Calculated properties

Calculations on the (11-20) surface of SnGe3Se3Te (R3m) (10.1 Å film) with hybrid DFT (HSE06) yield a calculated smallest direct gap of 1.260 eV. Calculations on a scandium dopant on an yttrium site (Sc$_{\mathrm{Y}}$) in monoclinic Zn$_2$Ni$_4$Y$_2$La (C2/m) (1-in-8 replacement) with r2SCAN+SOC (remark: doubtful: it includes the strain energy of another functional's geometry) yield a substitution energy of 0.02 eV. Calculations on a sulfur dopant on a tellurium site (S$_{\mathrm{Te}}$) (site 6 of 7) in trigonal VMo$_3$SeTe$_7$ (P3m1) (1-in-21 replacement) with BEEF-vdW yield a calculated gap between filled and empty levels of 0.019 eV. With N12, we obtain for the (10-11) surface of Ca4S3 (R-3m) (6.8 Å film) a work function of 3.42 eV. With HISS, we obtain for a (10$\bar{1}$1) slab of rhombohedral KSnF$_3$ (potassium trifluorostannate(II)) (R$\bar{3}$) (film thickness 5.3 Å) an electron affinity of 1.05 eV. With hybrid DFT (HSE06), we obtain for a cubic PdIrHfSc(110) slab (F$\bar{4}$3m) (film thickness 11.5 Å) a work function of 3.83 eV. Calculations on an orthorhombic AgPS(100) slab (Pnma) (film thickness 17.7 Å) with optB88-vdW (remark: doubtful: it includes the strain energy of another functional's geometry) yield a surface energy of 0.41 J/m². Calculations on the (100) surface of Y5SbBi4 (I4/m) (9.8 Å film) with DFT (r2SCAN) yield an ionization energy of 4.10 eV. Calculations on a cubic RuCaBa$_2$O$_6$(110) slab (Fm$\bar{3}$m) (film thickness 8.8 Å) with PBEsol+DMFT (remark: not the ground state) yield a largest lasting moment of a d shell in the paramagnet of 2.295 μB and a largest instantaneous moment of a d shell of 2.629 μB. With DD-r2SCANH, we obtain for LaInOSe2 (Aem2) a calculated widest gap near the Fermi level of 2.060 eV and a calculated gap between filled and empty levels of 2.060 eV. With r2SCAN+D4, we obtain for a neutral hydrogen interstitial (H$_{\mathrm{i}}$) in monoclinic BiSr$_4$Br$_5$ (C2/m) (vs. pure elements, 30 atoms/cell) (remark: doubtful: it includes the strain energy of another functional's geometry) a formation energy of 0.93 eV. Calculations on Hf2Zr4S3 (P-1) with hybrid DFT (HSE06) yield a volume of 19.8 Å³ per atom.